PBEsol gives BaZrN2 in P4/nmm an average volume per atom of 17.8 Å^3/atom.